Relaxed structures from a DFT study of interstitial H at the threading screw (c-type) dislocation in ZnO (P63mc)

They can include metastable forms and reference structures, such as a clean host or a free molecule. Learned potentials proposed many of the starting structures, and made any amorphous part.

The defect in the dipole's cell (HO336Zn336, charge +1), relaxed in r2SCAN:
673
Lattice="17.7143 -19.567 2.6031 20.9673 19.567 -2.603 0 0 10.4225" pbc="T T T"
O 27.646 12.128 -1.492
O 18.057 12.091 -1.408
O 16.476 14.853 -1.423
O 21.233 12.127 -1.274
O 24.443 12.133 -1.302
O 19.614 14.961 -1.181
Zn 14.757 10.219 -1.064
O 22.83 14.956 -1.121
Zn 16.401 7.466 -0.855
Zn 27.701 10.252 -0.907
Zn 16.391 12.966 -0.872
O 21.2 17.774 -0.875
Zn 26.096 7.444 -0.752
Zn 18.012 10.222 -0.797
Zn 19.622 7.429 -0.663
Zn 21.232 10.247 -0.678
Zn 24.467 10.253 -0.712
Zn 19.608 13.057 -0.662
Zn 26.085 13.052 -0.712
Zn 18.005 4.644 -0.573
Zn 22.861 7.445 -0.626
Zn 22.842 13.052 -0.607
Zn 17.97 15.86 -0.584
Zn 21.251 4.649 -0.457
Zn 24.51 4.645 -0.488
Zn 21.215 15.849 -0.433
Zn 19.65 1.876 -0.217
Zn 22.907 1.873 -0.185
O 31.983 1.834 -0.134
O 5.109 4.65 -0.127
Zn 21.221 -0.897 0.122
Zn 1.831 0.914 0.061
Zn 5.087 0.899 0.074
Zn 33.81 0.928 0.138
Zn 37.227 0.916 0.084
O 8.295 4.765 0.077
Zn 14.615 -0.886 0.188
Zn 24.469 -0.879 0.195
Zn 8.295 0.851 0.179
O 9.762 2.116 0.163
O 33.949 4.614 0.188
O 29.153 -2.122 0.329
Zn 27.696 -0.815 0.381
O 9.988 7.444 0.419
Zn 16.353 -3.66 0.523
Zn 6.711 3.664 0.487
Zn 26.056 -3.655 0.611
O 11.646 4.631 0.6
O 11.593 10.241 0.576
O 30.951 -4.66 0.734
Zn 11.538 1.535 0.745
O 30.752 4.647 0.717
O 13.214 7.447 0.786
Zn 13.135 -3.582 0.857
Zn 32.405 3.553 0.88
Zn 9.821 3.912 0.916
Zn 8.271 6.566 0.852
O 29.238 7.457 0.939
O 14.811 10.248 0.917
Zn 27.602 -6.586 0.977
Zn 30.879 -1.583 0.952
O 8.272 -4.606 1.081
Zn 29.149 -3.924 1.103
O 32.756 -2.001 1.142
O 13.449 1.982 1.079
O 14.839 4.682 1.137
O 16.432 7.451 1.124
O 27.629 10.252 1.071
O 16.413 13.062 1.104
Zn 11.565 -6.486 1.238
O 9.948 -1.708 1.186
O 27.629 4.628 1.239
Zn 11.535 6.507 1.216
O 26.027 7.448 1.224
O 18.028 10.257 1.18
Zn 30.863 -6.557 1.344
O 19.623 7.426 1.316
O 21.222 10.269 1.301
O 24.427 10.278 1.266
O 19.614 13.103 1.318
O 26.032 13.097 1.269
Zn 9.951 -9.31 1.383
O 5.088 -4.609 1.39
O 18.006 4.599 1.407
Zn 30.915 6.503 1.362
O 22.832 7.443 1.355
Zn 13.137 9.314 1.388
O 22.819 13.093 1.371
O 17.993 15.931 1.399
Zn 9.968 -3.685 1.498
O 29.271 1.757 1.541
O 21.229 4.611 1.523
O 24.451 4.619 1.494
Zn 29.303 9.33 1.548
Zn 14.745 12.105 1.547
O 21.207 15.903 1.546
Zn 8.345 -6.501 1.609
O 6.696 -1.804 1.564
O 35.687 -1.76 1.641
Zn 32.513 -3.873 1.696
O 3.475 -1.801 1.716
O 16.367 1.762 1.667
O 26.063 1.815 1.715
Zn 13.149 3.814 1.651
Zn 29.312 3.772 1.748
Zn 27.69 6.539 1.746
Zn 14.757 6.571 1.654
Zn 16.374 9.328 1.703
Zn 27.66 12.094 1.747
O 19.609 1.8 1.765
O 22.851 1.808 1.799
Zn 26.061 9.325 1.815
Zn 17.993 12.111 1.826
Zn 16.37 14.896 1.8
Zn 17.981 6.507 1.907
Zn 19.607 9.308 1.892
Zn 22.835 9.328 1.935
Zn 24.446 12.133 1.93
Zn 6.748 -3.734 1.99
O 1.84 0.991 2.045
Zn 16.342 3.715 1.997
Zn 21.223 6.519 2.024
Zn 24.458 6.531 1.985
Zn 21.208 12.127 1.957
O 17.942 -0.995 2.095
O 21.221 -0.979 2.106
O 5.112 0.99 2.062
O 37.236 1.007 2.066
Zn 26.093 3.755 2.13
Zn 19.574 14.932 2.051
Zn 22.82 14.92 2.11
Zn 3.494 -3.725 2.152
O 14.577 -1.051 2.223
O 24.492 -0.975 2.183
Zn 34.028 -0.897 2.25
Zn 11.059 -0.647 2.25
O 8.341 1.016 2.18
O 33.843 1.099 2.152
Zn 19.594 3.728 2.193
Zn 22.843 3.736 2.23
Zn 8.252 -0.922 2.26
Zn 14.641 0.955 2.286
O 19.56 -14.915 2.412
O 19.586 -3.752 2.379
O 22.842 -3.746 2.42
Zn 5.106 -0.951 2.418
O 27.745 -0.99 2.39
Zn 37.301 -0.931 2.445
Zn 21.19 17.701 2.358
O 16.275 -14.92 2.493
O 16.33 -3.754 2.501
Zn 1.863 -0.939 2.457
Zn 30.369 0.564 2.462
Zn 17.972 0.944 2.465
Zn 21.22 0.951 2.518
Zn 24.454 0.967 2.545
Zn 27.573 0.953 2.5
O 6.737 3.756 2.478
O 17.943 -12.135 2.61
O 21.197 -12.121 2.587
O 19.58 -9.327 2.631
O 17.965 -6.531 2.608
O 21.207 -6.526 2.565
O 26.091 -3.742 2.601
O 24.418 -12.085 2.716
O 16.34 -9.346 2.744
O 22.817 -9.307 2.674
O 24.459 -6.528 2.681
O 11.54 1.117 2.689
O 14.686 -12.133 2.798
O 14.725 -6.571 2.81
O 13.083 -3.795 2.844
Zn 19.578 -1.83 2.815
Zn 3.475 1.831 2.777
Zn 35.617 1.833 2.829
O 8.339 6.559 2.828
O 26.07 -9.339 2.871
Zn 16.304 -1.808 2.856
Zn 22.832 -1.825 2.859
O 30.915 -1.176 2.91
Zn 6.702 1.825 2.897
O 9.944 3.845 2.869
O 32.4 3.824 2.865
Zn 17.939 -15.875 2.975
Zn 21.185 -15.885 2.969
O 13.095 -9.317 3.009
O 27.68 -6.56 2.955
Zn 26.058 -1.821 3.023
O 9.979 9.303 3.024
Zn 14.692 -15.895 3.133
O 11.455 -12.115 3.121
Zn 17.977 -4.625 3.124
Zn 21.201 -4.625 3.081
O 29.278 -3.818 3.068
Zn 5.084 4.629 3.094
Zn 19.58 -13.085 3.161
Zn 22.798 -13.087 3.218
Zn 19.593 -7.447 3.227
O 11.49 -6.501 3.218
Zn 24.423 -4.628 3.189
Zn 9.812 1.913 3.207
O 11.597 6.483 3.199
Zn 16.349 -13.091 3.261
Zn 17.984 -10.28 3.287
Zn 21.195 -10.265 3.257
Zn 16.389 -7.466 3.342
Zn 22.804 -7.433 3.268
O 30.921 -6.525 3.324
Zn 14.778 -4.672 3.314
O 30.847 6.523 3.343
Zn 24.392 -10.242 3.388
O 9.881 -9.304 3.36
Zn 13.2 -1.932 3.405
Zn 29.172 -1.915 3.439
Zn 32.549 1.973 3.425
Zn 8.245 4.671 3.382
Zn 34.107 4.683 3.36
O 13.201 9.277 3.368
Zn 13.119 -13.101 3.509
Zn 14.757 -10.271 3.47
Zn 26.003 -7.471 3.465
Zn 27.564 -4.689 3.514
O 9.763 -3.832 3.468
O 29.244 9.326 3.528
O 14.813 12.087 3.526
Zn 27.634 -10.26 3.649
Zn 13.164 -7.447 3.639
O 8.246 -6.541 3.589
O 13.144 3.578 3.62
O 14.792 6.447 3.629
Zn 9.918 7.427 3.637
O 32.518 -3.69 3.66
O 29.131 3.871 3.692
O 27.606 6.568 3.726
O 16.415 9.271 3.681
O 27.625 12.12 3.726
Zn 11.55 -10.26 3.79
Zn 29.239 -7.46 3.776
Zn 11.543 -4.613 3.809
O 26.019 9.336 3.793
Zn 11.531 10.227 3.811
O 18.036 12.092 3.802
O 16.447 14.894 3.772
Zn 11.472 4.624 3.853
Zn 30.928 4.653 3.945
O 18.012 6.454 3.886
O 19.631 9.279 3.869
O 22.83 9.307 3.915
O 21.223 12.13 3.937
O 24.431 12.153 3.909
Zn 9.949 -7.444 4.006
Zn 30.828 -4.679 3.962
O 6.67 -3.643 3.979
O 11.348 -1.382 3.961
O 16.384 3.64 3.976
O 21.23 6.475 4.002
O 24.431 6.484 3.966
Zn 13.121 7.419 4.035
O 19.601 14.957 4.034
O 3.455 -3.667 4.132
O 30.726 1.4 4.088
O 26.044 3.662 4.12
Zn 14.75 10.214 4.149
O 22.824 14.966 4.091
O 8.174 -0.791 4.241
O 19.61 3.671 4.172
O 22.832 3.673 4.21
Zn 29.308 7.467 4.152
Zn 9.554 -2.137 4.34
Zn 32.386 -1.837 4.292
O 34.049 -0.776 4.258
O 14.626 0.84 4.285
Zn 12.78 1.718 4.337
Zn 14.694 4.596 4.329
Zn 27.684 10.246 4.314
Zn 16.374 13.002 4.319
O 21.184 17.772 4.34
Zn 8.267 -4.753 4.361
O 1.839 -0.881 4.437
O 5.048 -0.872 4.399
O 37.289 -0.873 4.424
O 17.958 0.89 4.442
Zn 16.355 7.415 4.352
Zn 17.987 10.217 4.408
O 27.564 0.834 4.471
O 21.216 0.895 4.498
O 24.441 0.891 4.526
Zn 27.61 4.801 4.525
Zn 19.593 7.428 4.545
Zn 26.04 7.501 4.47
Zn 21.213 10.25 4.534
Zn 24.441 10.278 4.502
Zn 19.593 13.05 4.548
Zn 26.075 13.067 4.502
Zn 5.093 -4.644 4.616
Zn 28.947 2.179 4.565
Zn 17.949 4.629 4.64
Zn 22.83 7.458 4.589
Zn 22.828 13.062 4.607
Zn 17.955 15.845 4.642
Zn 24.445 4.668 4.722
O 16.363 -1.871 4.845
O 19.615 -1.871 4.797
O 22.879 -1.872 4.842
Zn 35.629 -1.848 4.836
Zn 16.255 1.849 4.798
O 3.518 1.882 4.758
O 35.733 1.914 4.808
Zn 21.209 4.654 4.754
Zn 21.204 15.848 4.78
O 21.195 -15.811 4.949
Zn 6.666 -1.865 4.884
O 6.812 1.864 4.881
O 17.935 -15.8 4.954
Zn 3.457 -1.871 4.955
O 26.163 -1.866 5.013
Zn 19.57 1.873 4.988
Zn 22.818 1.885 5.043
O 14.675 -15.788 5.108
O 19.586 -13.032 5.14
O 17.975 -4.644 5.104
O 21.232 -4.645 5.061
O 10.143 1.879 5.138
Zn 26.019 1.912 5.06
O 5.148 4.646 5.077
O 16.334 -13.028 5.239
O 22.825 -13.03 5.198
O 21.214 -10.235 5.236
O 19.6 -7.44 5.206
O 22.845 -7.431 5.247
O 24.493 -4.645 5.173
O 17.981 -10.252 5.264
O 16.382 -7.478 5.319
O 14.793 -4.761 5.294
Zn 17.991 -0.889 5.318
Zn 21.232 -0.897 5.336
Zn 1.888 0.91 5.274
Zn 5.142 0.898 5.292
Zn 37.345 0.91 5.292
O 34.154 4.827 5.337
Zn 17.929 -17.725 5.377
O 14.727 -10.223 5.448
O 24.445 -10.23 5.364
O 26.079 -7.46 5.442
O 13.325 -2.113 5.382
O 29.438 -1.855 5.446
Zn 24.476 -0.885 5.407
Zn 14.788 -0.843 5.402
Zn 8.486 0.889 5.382
Zn 34.191 0.894 5.418
O 32.791 2.236 5.357
O 8.407 4.646 5.352
O 13.097 -12.985 5.482
O 27.711 -4.67 5.487
Zn 19.573 -14.938 5.642
O 13.099 -7.442 5.622
Zn 19.605 -3.675 5.613
Zn 27.714 -0.82 5.606
O 10.004 7.436 5.617
Zn 16.342 -14.937 5.733
Zn 16.371 -3.659 5.713
Zn 22.835 -3.68 5.651
Zn 6.737 3.662 5.718
Zn 17.983 -12.134 5.843
Zn 21.194 -12.119 5.819
O 11.491 -10.238 5.771
O 29.317 -7.477 5.756
Zn 17.995 -6.478 5.834
Zn 21.209 -6.479 5.799
O 11.443 -4.628 5.808
O 11.638 4.631 5.826
O 11.595 10.235 5.79
Zn 19.596 -9.3 5.863
Zn 22.803 -9.29 5.911
Zn 24.432 -6.483 5.916
O 30.933 -4.688 5.936
Zn 26.048 -3.664 5.857
O 30.832 4.689 5.937
Zn 14.773 -12.106 6.015
Zn 24.389 -12.106 5.963
Zn 16.398 -9.328 5.976
O 9.874 -7.444 5.99
Zn 11.55 -1.536 5.958
Zn 31.069 1.588 5.995
Zn 8.328 6.485 6.047
O 13.204 7.427 6.011
Zn 26.028 -9.324 6.104
Zn 14.814 -6.567 6.06
Zn 13.266 -3.91 6.132
Zn 9.957 3.579 6.064
O 29.234 7.49 6.137
O 14.809 10.233 6.127
Zn 13.166 -9.31 6.237
Zn 27.642 -6.529 6.18
Zn 29.247 -3.717 6.232
Zn 32.658 3.983 6.212
O 8.249 -4.679 6.337
O 9.641 -1.98 6.284
O 32.491 -1.876 6.346
O 14.82 4.6 6.302
O 16.417 7.423 6.329
O 27.641 10.297 6.293
O 16.441 13.005 6.297
Zn 11.564 -12.108 6.363
Zn 11.553 -6.507 6.42
O 13.142 1.706 6.41
O 26.028 7.478 6.448
O 18.032 10.227 6.385
Zn 30.771 -1.029 6.548
O 29.167 2.005 6.503
O 27.639 4.701 6.498
Zn 11.522 6.481 6.454
O 19.629 7.418 6.525
O 21.229 10.267 6.514
O 24.43 10.291 6.481
O 19.621 13.097 6.53
O 26.045 13.117 6.481
Zn 9.953 -9.312 6.59
Zn 30.849 -6.553 6.578
O 5.083 -4.594 6.597
O 18.01 4.604 6.624
Zn 30.918 6.57 6.551
O 22.84 7.441 6.568
Zn 13.138 9.297 6.598
O 22.828 13.101 6.585
O 18.004 15.933 6.631
Zn 13.122 3.682 6.718
O 21.245 4.607 6.735
O 24.472 4.609 6.702
Zn 14.753 12.091 6.747
Zn 32.466 -3.796 6.797
O 35.639 -1.79 6.826
O 16.399 1.805 6.796
Zn 14.746 6.496 6.827
Zn 29.309 9.36 6.76
O 21.221 15.909 6.758
Zn 8.332 -6.568 6.857
Zn 9.938 -3.814 6.856
O 3.474 -1.792 6.937
O 6.72 -1.757 6.858
Zn 16.37 9.301 6.904
O 19.627 1.805 6.971
O 22.886 1.803 7.024
O 26.166 1.779 7.028
Zn 29.341 3.867 6.997
Zn 27.696 6.605 7
Zn 26.072 9.362 7.034
Zn 18.016 12.073 7.037
Zn 16.434 14.805 7.023
Zn 17.981 6.512 7.116
Zn 19.617 9.298 7.103
Zn 22.844 9.328 7.147
Zn 24.461 12.149 7.141
Zn 6.745 -3.709 7.191
Zn 16.345 3.736 7.219
Zn 21.231 6.516 7.236
Zn 24.468 6.526 7.197
Zn 21.221 12.126 7.169
O 17.977 -0.982 7.306
O 21.248 -0.975 7.318
O 1.874 0.99 7.258
O 5.15 1.002 7.276
O 37.301 0.998 7.279
Zn 26.121 3.742 7.344
Zn 19.596 14.927 7.261
Zn 22.839 14.93 7.32
O 17.98 -17.671 7.357
Zn 3.491 -3.719 7.371
O 14.744 -1.013 7.404
O 24.524 -0.978 7.389
Zn 33.971 -0.939 7.439
O 34.119 1.001 7.392
O 8.518 1.057 7.418
Zn 19.605 3.732 7.399
Zn 22.862 3.735 7.449
Zn 8.441 -0.949 7.482
Zn 12.036 0.638 7.47
Zn 14.841 0.924 7.487
O 19.597 -14.908 7.622
O 19.608 -3.744 7.593
O 22.862 -3.744 7.631
O 27.861 -0.973 7.608
Zn 5.109 -0.937 7.645
Zn 37.258 -0.942 7.633
O 31.217 0.527 7.565
Zn 21.212 17.713 7.563
O 16.343 -14.896 7.712
O 16.35 -3.749 7.704
Zn 1.85 -0.94 7.67
Zn 17.988 0.959 7.662
Zn 21.241 0.956 7.729
Zn 27.925 1.052 7.714
O 6.756 3.757 7.697
O 17.976 -12.12 7.822
O 21.224 -12.122 7.799
O 19.6 -9.323 7.843
O 17.983 -6.525 7.815
O 21.224 -6.526 7.778
O 26.114 -3.721 7.835
Zn 24.515 0.965 7.762
O 24.464 -12.126 7.938
O 22.84 -9.318 7.889
O 24.47 -6.52 7.895
O 11.544 -1.122 7.908
O 14.759 -12.05 7.994
O 16.371 -9.315 7.954
O 14.75 -6.553 8.037
Zn 19.609 -1.821 8.032
Zn 3.508 1.837 7.986
Zn 6.786 1.809 8.047
O 8.356 6.566 8.022
O 26.08 -9.34 8.081
O 13.144 -3.842 8.085
Zn 16.383 -1.819 8.128
Zn 22.863 -1.821 8.07
Zn 35.722 1.823 8.126
O 10.008 3.794 8.052
Zn 17.982 -15.875 8.192
Zn 21.216 -15.883 8.179
O 13.109 -9.292 8.218
O 27.697 -6.554 8.155
O 29.34 -3.758 8.213
Zn 26.125 -1.78 8.21
O 32.454 3.739 8.151
O 9.977 9.304 8.237
Zn 14.751 -15.882 8.325
O 11.489 -12.072 8.347
Zn 18 -4.622 8.325
Zn 21.222 -4.624 8.292
Zn 32.542 1.782 8.343
Zn 5.104 4.621 8.316
Zn 19.602 -13.081 8.375
Zn 22.82 -13.094 8.434
Zn 19.608 -7.444 8.438
O 11.489 -6.479 8.404
Zn 24.446 -4.619 8.411
Zn 13.275 -1.913 8.432
O 11.597 6.496 8.435
Zn 16.377 -13.07 8.466
Zn 18.002 -10.27 8.502
Zn 21.211 -10.267 8.47
Zn 22.821 -7.439 8.479
Zn 8.308 4.664 8.519
O 30.847 6.485 8.534
Zn 24.417 -10.27 8.593
O 9.883 -9.269 8.572
Zn 16.417 -7.449 8.571
O 30.918 -6.527 8.558
Zn 14.842 -4.668 8.6
Zn 9.893 1.93 8.611
Zn 34.156 4.631 8.64
O 13.205 9.294 8.578
Zn 14.787 -10.21 8.691
Zn 26.021 -7.466 8.666
Zn 27.633 -4.668 8.675
O 13.331 3.831 8.688
O 29.252 9.301 8.739
O 14.826 12.09 8.729
Zn 13.207 -12.953 8.753
Zn 13.168 -7.421 8.84
O 8.295 -6.444 8.832
O 32.601 -3.833 8.784
O 9.941 -3.578 8.826
Zn 29.197 -1.901 8.77
H 31.198 -0.38 8.781
O 14.846 6.537 8.808
Zn 27.637 -10.276 8.859
Zn 9.917 7.429 8.858
O 16.435 9.307 8.884
Zn 11.557 -10.212 9.005
Zn 29.237 -7.468 8.995
O 29.313 3.559 8.978
Zn 11.546 4.606 9.024
O 27.671 6.462 8.973
O 26.048 9.298 9.01
Zn 11.53 10.225 9.02
Zn 11.613 -4.623 9.062
O 18.034 6.467 9.098
O 19.647 9.278 9.081
O 22.845 9.298 9.125
Zn 9.966 -7.414 9.24
Zn 30.85 -4.663 9.161
O 6.704 -3.634 9.17
O 11.747 1.383 9.176
O 16.427 3.644 9.209
Zn 30.977 4.636 9.157
O 21.252 6.471 9.214
O 24.459 6.465 9.174
Zn 13.14 7.432 9.226
O 3.479 -3.662 9.349
O 31.03 -1.236 9.275
O 26.1 3.648 9.319
O 19.65 3.67 9.379
O 22.876 3.672 9.426
Zn 29.332 7.448 9.387
Zn 8.39 -4.594 9.531
Zn 10.292 -1.717 9.538
O 8.456 -0.832 9.483
O 34.143 -0.766 9.463
O 14.929 0.793 9.468
Zn 6.733 -7.41 9.557
Zn 32.808 -2.126 9.596
O 1.869 -0.88 9.649
O 5.129 -0.88 9.622
O 37.321 -0.854 9.617
O 18.058 0.879 9.642
Zn 13.542 2.134 9.559
Zn 14.825 4.75 9.585
O 21.284 0.895 9.708
O 24.555 0.896 9.74
O 27.95 0.886 9.713
Zn 27.772 4.626 9.686
Zn 5.135 -4.621 9.829
O 19.595 -1.868 10.014
Zn 6.825 -1.842 9.989
O 3.465 1.88 9.968
O 6.723 1.879 10.036
Zn 29.697 1.905 10.017
O 16.293 -1.859 10.113
O 22.872 -1.866 10.053
Zn 35.696 -1.829 10.077
Zn 16.432 1.867 10.116
Zn 26.235 1.861 10.142
O 35.516 1.87 10.112
O 17.957 -15.804 10.174
O 21.211 -15.806 10.159
Zn 3.507 -1.858 10.155
O 26.142 -1.844 10.199
O 14.702 -15.811 10.319
O 17.948 -4.639 10.309
O 21.219 -4.642 10.273
O 16.332 -13.023 10.449
O 19.583 -13.025 10.354
O 22.824 -13.037 10.412
O 21.205 -10.233 10.448
O 19.583 -7.433 10.419
O 24.479 -4.641 10.391
O 12.965 -1.878 10.362
O 17.963 -10.236 10.48
O 16.339 -7.44 10.547
O 22.833 -7.43 10.457
Zn 17.958 -0.892 10.534
Zn 17.971 -17.73 10.602
O 24.433 -10.242 10.569
O 26.048 -7.492 10.644
O 14.688 -4.647 10.57
O 13.103 -13.037 10.73
O 14.716 -10.23 10.67
O 27.647 -4.763 10.651
O 13.083 -7.439 10.82
Zn 19.588 -3.677 10.822
Zn 16.36 -14.932 10.929
Zn 19.591 -14.932 10.853
Zn 22.825 -3.675 10.861
Zn 21.197 -12.118 11.03
O 11.488 -10.248 10.983
O 29.312 -7.473 10.976
Zn 21.199 -6.478 11.008
O 11.455 -4.634 11.034
Zn 17.98 -12.122 11.053
Zn 19.589 -9.296 11.075
Zn 22.801 -9.291 11.117
Zn 17.98 -6.472 11.053
Zn 24.424 -6.482 11.121
Zn 14.775 -12.11 11.244
Zn 24.398 -12.121 11.16
Zn 16.378 -9.302 11.191
O 9.885 -7.438 11.216
Zn 26.013 -9.347 11.313
Zn 14.757 -6.489 11.258
Zn 13.158 -9.299 11.453
Zn 11.559 -12.119 11.567
O 17.896 -17.683 12.585
